Calculated properties

[PET-OMAD-S (machine-learned potential)] tetragonal CsLi2TeCl (I4mm, #107): elastic constant C44 = 0.74 GPa, ν (Hill average) = 0.338, polycrystalline longitudinal elastic wave velocity vl = 2.327 km/s, transverse sound velocity vt of the polycrystalline aggregate = 1.151 km/s, Debye temperature from elastic constants = 126.0 K
[TASK] rhombohedral FeZnSn2O6 (R3, #146): highest spin magnetic moment among all atomic sites = 3.837 Bohr magnetons
[optB86b-vdW] tetragonal Ca2ZnNSb (P4/mmm, #123): density of electronic states g(E) within roughly 0.2 eV on either side of the Fermi level = 0.106 states/eV per atom
[DFT-HSE06] trigonal Al3NPAs (P3m1, #156): V/N = 17.5 Å³ per atom
[DFT-PBEsol] monoclinic RbGaGeBr2Cl4 (C2, #5): orientationally averaged effective hole mass (harmonic average) = 3.546 mₑ, highest Gamma-point phonon wavenumber of the calculated cell = 260.3 cm^-1
[EAM (force field)] tetragonal NiCu3 (I4/mmm, #139): V/N = 11.8 Å³ per atom
[vdW-DF3-opt1] CsCaLaCl6 (P312) (remark: doubtful): orientationally averaged effective hole mass (harmonic average) = 2.189 mₑ
[SG4] Mg2Au2Ga (C2/m): V/N = 18.6 Å³ per atom
[TPSS] trigonal HfTaNbC3 (P3m1, #156) (remark: doubtful: it includes the strain energy of another functional's geometry): ΔHf = -0.84 eV atom⁻¹
[DD-r2SCANH] chalcopyrite magnesium silicon phosphide, +1% uniaxial strain parallel to [110]: theoretical smallest valence-to-conduction band gap at the same k-point = 2.179 eV; vs experiment: unstrained MgSiP2 (chalcopyrite, I-42d): band gap = 2.03 eV (298 K, pseudodirect, E perpendicular to c, photoconductivity)
[DFT (LDA)] HfIr3 (Pm-3m), at 2 GPa: density of electronic states g(E) within roughly 0.2 eV on either side of the Fermi level = 0.664 states/eV per atom, mean Fermi speed = 5.277 10⁵ m/s
[DFT-PBEsol] trigonal CaVZnF6 (P312, #149), under biaxial strain of +1.2% in the (0001) plane (remark: without LO-TO splitting): top zone-centre optical mode = 436 cm^-1